Simulation summary

DFT-r2SCAN run on monoclinic Nb3NiSi3 [C2/m], (113) surface, spin-unpolarized finished: work function = 4.64 eV
DFT-r2SCAN run on cubic Nb3Mo [Pm-3n], (310) surface finished: work function = 3.97 eV
DFT-r2SCAN run on rhombohedral Sr2Pt3 [R-3m], (0001) surface finished: work function = 2.13 eV
RPBE run on trigonal PdAuIn2 [P-3m1], (02-21) surface finished: work function = 3.96 eV
DFT-PBEsol run on anti-CdI2-type Ti2O, (01-11) surface finished: work function = 3.56 eV
DFT-r2SCAN run on orthorhombic Lu3Si4 [Immm], (114) surface finished: work function = 3.87 eV
r2SCAN+rVV10 run on hexagonal Ta2Cr3Si [P6_3/mmc], (21-30) surface, spin-unpolarized finished: work function = 4.15 eV
DFT-r2SCAN run on tetragonal CaNiBN [P4/nmm], (001) surface, spin-unpolarized finished: work function = 1.74 eV